Calculated properties

Task: estimate the PET-OMat-S+D3(BJ) (machine-learned potential) result for aluminum incorporated on the silicon sublattice ($\mathrm{Al_{Si}}$) in ordered Ge$_{1.5}$Si$_{1.5}$N$_{4}$ (space group R3, no. 146) (1/6 substitution).
Answer: substitutional energy 0.6 eV

Task: estimate the r²SCAN+rVV10 result for phosphorus incorporated on the selenium sublattice ($\mathrm{P_{Se}}$) in MoSSe (space group P$\bar{6}$m2, no. 187) (1/8 substitution).
Answer: substitutional energy 1.4 eV

Q: What does MACE-MPA-0+D3(BJ) (machine-learned potential) give for silver incorporated on the tin sublattice ($\mathrm{Ag_{Sn}}$) (site 2 of 2) in Cd$_{3}$Cu$_{2}$O$_{8}$Sn$_{3}$ (space group C2, no. 5) (1/6 substitution)?
A: The substitutional energy is 1.0 eV.

Q: What does PBE+D3(BJ) give for Zn substituting for Ga (next to 2 As and 2 Sb) in Ga3AsSb2 (space group Cm) (1 in 15)?
A: The substitutional energy is 0.4 eV.

Task: estimate the PBE result for sodium incorporated on the magnesium sublattice ($\mathrm{Na_{Mg}}$) in Al$_{2}$MgO$_{4}$ (space group I4$_{1}$/amd, no. 141) (1/4 substitution).
Answer: substitutional energy 4.8 eV

Task: estimate the PET-OMat-S (machine-learned potential) result for cadmium incorporated on the indium sublattice ($\mathrm{Cd_{In}}$) (site 4 of 4) in GaIn$_{2}$N$_{3}$ (space group P3m1, no. 156) (1/12 substitution).
Answer: substitutional energy 1.8 eV

Task: estimate the PBE result for vanadium incorporated on the tungsten sublattice in a sheet of S$_{2}$W (1/12 substitution).
Answer: substitutional energy 0.0 eV

Q: What does PET-OMAD-S (machine-learned potential) give for P substituting for Ge in SnGe (space group P63mc) (1 in 18)?
A: The substitutional energy is 0.0 eV.

Q: What does PET-OMat-S (machine-learned potential) give for boron incorporated on the carbon sublattice ($\mathrm{B_{C}}$) in 3C-CSi (space group F$\bar{4}$3m, no. 216) (1/16 substitution)?
A: The substitutional energy is 2.1 eV.

Q: What does LAK give for tungsten incorporated on the molybdenum sublattice ($\mathrm{W_{Mo}}$) (site 2 of 2) in MoN (space group P6$_{3}$/mmc, no. 194) (1/16 substitution) (remark: doubtful: it includes the strain energy of another functional's geometry)?
A: The substitutional energy is 0.6 eV.

Task: estimate the PBE result for platinum incorporated on the gold sublattice ($\mathrm{Pt_{Au}}$) (next to 12 Au) in Au$_{4}$Cu (space group R$\bar{3}$m, no. 166) (1/28 substitution).
Answer: substitutional energy 0.1 eV

Q: What does PBE give for aluminum incorporated on the germanium sublattice ($\mathrm{Al_{Ge}}$) (next to 4 Ge) in ordered Ge$_{0.75}$Si$_{0.25}$ (space group R3m, no. 160) (1/21 substitution) (remark: doubtful)?
A: The substitutional energy is 0.4 eV.